Calculated properties

r2SCAN+D3(BJ) run on GeInSbSe (P3m1), constrained to the GeGaSbSe lattice finished: nearest-neighbor distance averaged over all atoms = 2.596 Å, average distance from the In site to its 4 nearest neighbors = 2.609 Å
PBEsol run on InN₃ScY (Imm2) (remark: without LO-TO splitting) finished: highest phonon wavenumber at q = 0 (without LO–TO splitting) = 531 cm⁻¹